Q: What does rVV10 give for Mg2Cu (Fm-3m, no. 225) (on the lattice of Mg2Ni)?
A: The density of states within about 0.2 eV of the Fermi energy is 0.451 states/eV per atom and the mean Fermi velocity ⟨vF⟩ is 9.637 10⁵ m/s.

Q: What does WC give for Ca2NiGa3Al4 (P-4m2, no. 115)?
A: The formation enthalpy is -0.35 eV/atom.

Q: What does r2SCAN+rVV10 give for hexagonal Ge2Bi2Te5 (P-3m1, no. 164) (-1.6% biaxial strain in the (0001) plane)?
A: The me* is 0.17 m₀.

Q: What does GGA-PBEsol give for CaCdNb4O12 (C2/m, no. 12) (-1% uniaxial strain along [010])?
A: The cell volume per atom is 12.8 Å3/atom.